Computed values

According to r2SCAN shifted to the HSE06 gap + SOC, Cs2SrPbBr6 (P4/mmm) has a refractive index at 589 nm (across c) of 2.12 and a refractive index at 589 nm (along c) of 1.90.

At the r2SCAN shifted to the HSE06 gap level, Ca2PbF8 (C2/m) shows a refractive index at 589 nm (along b) of 1.51, a refractive index at 589 nm (nearly perpendicular to the ab plane) of 1.53 and a refractive index at 589 nm (at 4° from a) of 1.56.

At the r2SCAN shifted to the HSE06 gap level, LiAg2Cl4 (Imma) shows a refractive index at 589 nm (along a) of 0.76, a refractive index at 589 nm (along b) of 1.09 and a refractive index at 589 nm (along c) of 1.63.

According to r2SCAN shifted to the HSE06 gap, La2NbO5 (I4/m) has a refractive index at 589 nm (across c) of 2.26 and a refractive index at 589 nm (along c) of 3.47.

According to r2SCAN shifted to the HSE06 gap, YGaIrO6 (P-31c) has a refractive index at 589 nm (across c) of 3.82 and a refractive index at 589 nm (along c) of 3.06.

At the r2SCAN+rVV10 shifted to the HSE06 gap level, RbInAl2Br8 (R-3) shows a refractive index at 589 nm (across c) of 1.88 and a refractive index at 589 nm (along c) of 1.87.

At the r2SCAN shifted to the HSE06 gap level, Rb2HfW3O12 (R-3m) shows a refractive index at 589 nm (across c) of 2.18 and a refractive index at 589 nm (along c) of 2.23.

According to r2SCAN+rVV10 shifted to the HSE06 gap, C8H9NO (P-1) has a refractive index at 589 nm (at 39° from c) of 1.52, a refractive index at 589 nm (at 5° from a) of 1.83 and a refractive index at 589 nm (at 31° from b) of 2.08.

At the r2SCAN+rVV10 shifted to the HSE06 gap level, Na3Sn2TaSe6 (C2/m) shows a refractive index at 589 nm (along a) of 1.78, a refractive index at 589 nm (along b) of 1.89 and a refractive index at 589 nm (perpendicular to the ab plane) of 3.09.

According to r2SCAN+rVV10 shifted to the HSE06 gap, RbGdCl4 (P2/c) has a refractive index at 589 nm (at 18° from c) of 1.62, a refractive index at 589 nm (along b) of 1.64 and a refractive index at 589 nm (at 27° from a) of 1.66.

According to r2SCAN shifted to the HSE06 gap, Ag4TiS5 (I4) has a refractive index at 589 nm (across c) of 2.99 and a refractive index at 589 nm (along c) of 3.74.

According to r2SCAN shifted to the HSE06 gap + SOC, Na3PaI2Cl6 (C2/m) has a refractive index at 589 nm (along b) of 1.93, a refractive index at 589 nm (at 30° from c) of 1.94 and a refractive index at 589 nm (at 32° from a) of 2.10.

According to r2SCAN+rVV10 shifted to the HSE06 gap, C12H14N2O5 (P-1) has a refractive index at 589 nm (nearly perpendicular to the bc plane) of 1.53, a refractive index at 589 nm (at 42° from b) of 1.82 and a refractive index at 589 nm (at 38° from c) of 1.93.

According to r2SCAN shifted to the HSE06 gap + SOC, BiB2O4F (P32) has a refractive index at 589 nm (across c) of 1.94 and a refractive index at 589 nm (along c) of 1.98.

According to r2SCAN+U shifted to the HSE06 gap, CeAc(BO3)2 (C2/c) has a refractive index at 589 nm (at 34° from a) of 1.72, a refractive index at 589 nm (at 54° from c) of 1.78 and a refractive index at 589 nm (along b) of 1.79.

According to r2SCAN+rVV10 shifted to the HSE06 gap, Fr3IF2 (Immm) has a refractive index at 589 nm (along a) of 1.71, a refractive index at 589 nm (along b) of 1.71 and a refractive index at 589 nm (along c) of 1.69.

According to r2SCAN+rVV10 shifted to the HSE06 gap, C20H12ClFO2S (P-1) has a refractive index at 589 nm (at 35° from a) of 1.73, a refractive index at 589 nm (at 34° from b) of 1.89 and a refractive index at 589 nm (at 45° from c) of 2.32.

According to r2SCAN+rVV10 shifted to the HSE06 gap, MgTcCl6 (C2/m) has a refractive index at 589 nm (along b) of 2.06, a refractive index at 589 nm (at 54° from a) of 2.15 and a refractive index at 589 nm (at 35° from c) of 2.24.

According to r2SCAN+rVV10 shifted to the HSE06 gap, LiTl2RhBr6 (P-3m1) has a refractive index at 589 nm (across c) of 2.33 and a refractive index at 589 nm (along c) of 2.25.

At the r2SCAN shifted to the HSE06 gap level, K2PtO2 (Immm) shows a refractive index at 589 nm (along a) of 2.17, a refractive index at 589 nm (along b) of 1.99 and a refractive index at 589 nm (along c) of 1.93.

According to r2SCAN+U shifted to the HSE06 gap, Li3Fe(CO3)(PO4) (P21/m) has a refractive index at 589 nm (along b) of 1.61, a refractive index at 589 nm (at 36° from a) of 1.68 and a refractive index at 589 nm (at 29° from c) of 1.69.

According to r2SCAN+rVV10 shifted to the HSE06 gap, Cs2CdTiS4 (Fddd) has a refractive index at 589 nm (along a) of 2.23, a refractive index at 589 nm (along b) of 2.14 and a refractive index at 589 nm (along c) of 2.12.

According to r2SCAN shifted to the HSE06 gap + SOC, IrBiP (P21/c) has a refractive index at 589 nm (along b) of 4.38, a refractive index at 589 nm (at 51° from a) of 4.60 and a refractive index at 589 nm (at 28° from c) of 5.08.

At the r2SCAN shifted to the HSE06 gap level, K4BaV6O18 (R3c) shows a refractive index at 589 nm (across c) of 1.90 and a refractive index at 589 nm (along c) of 1.88.